Calculations on a neutral S vacancy in Tl3NbS2Se2 in Fmm2 (32-atom cell, from the pure elements) with PET-OMat-S (machine-learned potential) yield a defect formation energy of 3.3 eV.
With MS2, we obtain for the O$_{\mathrm{i}}^{×}$ defect in hexagonal Ti$_5$Ge$_3$ in P6$_3$/mcm, no. 193 (in the germanium-rich limit, using a cell of 32 atoms) (remark: doubtful: it includes the strain energy of another functional's geometry) a defect formation energy of -5.7 eV.
With PBEsol, we obtain for the N$_{\mathrm{i}}^{×}$ defect in phenacite-type germanium(IV) nitride (in the nitrogen-rich limit, using a cell of 42 atoms) a defect formation energy of 4.4 eV.
Calculations on a neutral Ga vacancy (site 6 of 6) in Ga6N5As in P3m1 (36-atom cell, from the pure elements) with MACE-MPA-0 (machine-learned potential) yield a defect formation energy of -0.7 eV.
With LDA, we obtain for the S$_{\mathrm{Se}}^{×}$ defect (next to 3 Ti) in trigonal TiMoS$_2$Se$_2$ in P3m1, no. 156 (pure-element reservoirs, 24-atom supercell) (remark: doubtful: it includes the strain energy of another functional's geometry) a defect formation energy of -0.5 eV.
With MACE-MPA-0 (machine-learned potential), we obtain for the O$_{\mathrm{i}}^{×}$ defect in monoclinic ordered YTa$_{0.5}$Nb$_{0.5}$O$_4$ in C2, no. 5 (pure-element reservoirs, 24-atom supercell) a defect formation energy of 1.4 eV.
With PBE+D3(BJ), we obtain for the V$_{\mathrm{Sn}}^{×}$ defect in trigonal ordered Sn$_{0.25}$Si$_{0.75}$C in P3m1, no. 156 (-1.5% biaxial strain in the (0001) plane of the ordered structure, 32-atom supercell, referenced to the pure elements) (remark: doubtful: it includes the strain energy of another functional's geometry) a defect formation energy of 3.4 eV.
Calculations on a neutral O vacancy (site 4 of 4) in Mg5ZnO6 in P-6m2 (36-atom cell, from the pure elements) with r2SCAN yield a defect formation energy of 5.1 eV.